DFT results

* K₂NaGaAs₂, (010) film, about 7 Å thick, with rubidium in place of the outermost potassium: HISS electron affinity χ 0.9 eV
* BeCdHgS3 (space group P3m1), neutral Hg vacancy, 24-atom cell, from the pure elements: vdW-DF3-opt2 (remark: doubtful) ΔEf 1.7 eV
* Cs₂Tl₃Cl₅ (space group C2/m, No. 12), (010) surface, 4.6 Å slab: DFT (PBEsol) surface energy per unit area 0.1 J m⁻²
* Nb₄GeC₂Sb (space group P-6m2, No. 187), (11-20) surface, 8.2 Å slab: DFT (r2SCAN) surface energy per unit area 2.1 J m⁻²
* Ag₃Zn₃In (space group P6₃/m, No. 176), (0001) surface, 9.3 Å slab: HSE12s calculated energy band gap 0.0 eV
* ZnAlAsSe (space group R3m): DFT (PBEsol) ΘD (elastic) 322.9 K
* HfVS₂Se₂ (space group Cm, No. 8), sheet, 2 monolayers: rVV10 electronic density of states near the Fermi level (within about 0.2 eV) 0.435 states/eV per atom, spin polarization around the Fermi energy 81.66 %, largest local magnetic moment (spin contribution) 1.177 μ_B
* Au2Cu2Al3InTe8 (space group C2): PET-OMat-S (machine-learned potential) formation energy from the elements -0.3 eV atom⁻¹
* Ti₂CrIr (space group P4/mmm, No. 123): r2SCAN+rVV10 electronic density of states near the Fermi level (within about 0.4 eV) 0.825 states/eV per atom
* InGaAl₄Sb₆ (space group P1, No. 1), Sn(Al) (site 3 of 4), 1 out of 8: hybrid DFT (HSE06) calculated largest gap near EF 0.491 eV, calculated gap between the highest occupied and lowest unoccupied levels 0.000 eV
* Hf₂ZrTiSe₈ (space group C2/m, No. 12), sheet, 1L: rev-vdW-DF2 (remark: doubtful: it includes the strain energy of another functional's geometry) formation energy from the elements -1.2 eV atom⁻¹
* Sc₄PtNi₃ (space group R-3m, No. 166), (11-20) surface, 11.2 Å slab: r2SCAN+rVV10 electronic density of states near the Fermi level (within about 0.2 eV) 0.649 states/eV per atom
* Sr5Ca (space group P4/mmm), (101) surface, 13.2 Å film: PET-MAD-S 1.6 (machine-learned potential) surface energy per unit area 0.4 J m⁻²
* TiV2SnO (space group Cmcm): DFT (PBEsol) calculated energy band gap 0.0 eV
* Mg₂Ga (space group P6₃/mmc, No. 194), (0001) surface, 14.4 Å slab: WC (remark: doubtful: it includes the strain energy of another functional's geometry) surface energy per unit area 0.6 J m⁻²
* Pd6NiCu (space group P4/mmm), Fe substituting for Ni, 1 in 4: SOGGA11 (remark: doubtful: it includes the strain energy of another functional's geometry) substitution energy E_sub -0.6 eV
* Zr₈Ge₂C₃N₃ (space group P-3m1, No. 164), Ge(N) (q = 0) (site 2 of 2), 48 atoms per supercell: DFT (PBEsol) electronic density of states near the Fermi level (within about 0.4 eV) 0.294 states/eV per atom
* B2 NiAl, Cd(Ni), 1 out of 16: DFT (PBEsol) electronic density of states near the Fermi level (within about 0.4 eV) 0.405 states/eV per atom
* Hf₂Mo₂C₃ (space group C2/m, No. 12), (001) surface, 15.6 Å slab: hybrid DFT (HSE06) (remark: doubtful: it includes the strain energy of another functional's geometry) surface energy per unit area 2.4 J m⁻²
* Ti₄MnIr, (110) film, about 8 Å thick, with cobalt in place of the outermost iridium: hybrid DFT (HSE06) calculated energy band gap 0.0 eV
* RuNiCu2 (space group R3m), (11-20) surface, 3.9 Å film: DFT (PBEsol) WF 4.5 eV
* β-cristobalite SiO₂ (space group I-42d, No. 122), Be(Si), 1 out of 16: DFT (PBEsol) substitution energy E_sub 6.4 eV
* tetragonal YC₂, Br(C), 1 out of 16: HISS electronic density of states near the Fermi level (within about 0.4 eV) 0.196 states/eV per atom
* AgZnInTe₃ (space group Cm, No. 8), (010) surface, 6.7 Å slab: DFT (PBEsol) surface energy per unit area 0.3 J m⁻²
* CsVAsPS₇ (space group P1, No. 1): PBEsol+DMFT maximum dynamically screened moment of a d shell in the paramagnetic state 2.041 μ_B, largest instantaneous d-shell magnetic moment 2.359 μ_B
* TaNbV₂Ni₁₂ (space group Fmm2, No. 42): MACE-MPA-0 (machine-learned potential) B0 208 GPa
* ordered Sc₀.₅In₀.₅N (space group Pmc2₁, No. 26), (010) surface, 12.2 Å slab: hybrid DFT (HSE06) surface energy per unit area 1.4 J m⁻²
* FrTl₂Cl₃ (space group I4/mmm, No. 139): DFT (PBEsol) (remark: without LO-TO splitting) highest Γ-point phonon frequency 145 cm^-1
* YSc₂AlN₄ (space group Cmmm, No. 65): DFT (LDA) calculated gap between the highest occupied and lowest unoccupied levels 0.066 eV
* ordered SnS₀.₂Se₀.₈ (space group C2/m, No. 12), (100) surface, 6.0 Å slab: DFT (r2SCAN) electron affinity χ 4.1 eV
* Rb₂K₂RhO₄ (space group C2/m, No. 12), Cr(Rh), 1 out of 4: hybrid DFT (HSE06) calculated gap between the highest occupied and lowest unoccupied levels 1.195 eV, net spin magnetization integrated over the cell 9 μ_B, largest local magnetic moment (spin contribution) 1.533 μ_B
* TiRh₈, (110) film, ≈11-Å-thick layer, film plane {100} in the underlying cubic frame, outermost Rh exchanged for Pd: hybrid DFT (HSE06) calculated energy band gap 0.0 eV